Computed values

optB88-vdW//rev-vdW-DF2 predicts that the (111) facet of Rh2Si (space group Pnma) (outer planes as cut: Si/Si/Rh/Rh at depths of 0.0/0.2/0.8/1.0 Å, axes: 5.5 × 3.9 × 7.4 Å) (remark: not checked against measurements) has a work function Φ of 5.07 eV.